First-principles data

DFT (PBEsol) predicts that TlDySe2 in R-3m has a cell volume per atom of 27.7 A^3/atom.
r2SCAN meta-GGA predicts that Al2In3P2As3 in Imm2 has a cell volume per atom of 25.0 A^3/atom.